Calculated properties

WHf3Se8 in Pmm2, Bi substituting for Se (site 4 of 4), 1 in 16; r²SCAN+rVV10; D(E) averaged from about 0.4 eV below to about 0.4 eV above E_F 0.451 states/eV per atom
Al₁₀MoW in No. 149; PBE; D(E) averaged from about 0.4 eV below to about 0.4 eV above E_F 0.186 states/eV per atom; shear modulus (VRH average) 97.97 GPa; E_VRH 232.5 GPa; stiffness matrix element C11 239.4 GPa; stiffness matrix element C12 60.79 GPa; stiffness matrix element C13 59.19 GPa
MoNbS₄ in No. 187, neutral Mo(Nb) center, simulation box of 24 atoms; optB88-vdW (remark: doubtful); D(E) averaged from about 0.4 eV below to about 0.4 eV above E_F 0.307 states/eV per atom
Al₂Co₃Ir₃ in No. 187, Ni(Co) center, with 11.1% nickel; PBE; D(E) averaged from about 0.4 eV below to about 0.4 eV above E_F 1.232 states/eV per atom; spin polarization near the Fermi level -30.06 %; net μ_spin per cell 9.423 μ_B; max. atomic spin moment m_s 1.065 μ_B
MoVLi₂O₄ in No. 2; PBEsol; D(E) averaged from about 0.4 eV below to about 0.4 eV above E_F 0.390 states/eV per atom
NbTaCN in No. 156; PW91; D(E) averaged from about 0.4 eV below to about 0.4 eV above E_F 0.380 states/eV per atom
spinel Ti₂CuS₄ in No. 227, As(S) center, with 12.5% arsenic; PBEsol (remark: doubtful); D(E) averaged from about 0.4 eV below to about 0.4 eV above E_F 0.389 states/eV per atom
Sr2TiNbO6 in I4/m, Y substituting for Sr, 12.5% Y; PBE; D(E) averaged from about 0.4 eV below to about 0.4 eV above E_F 0.256 states/eV per atom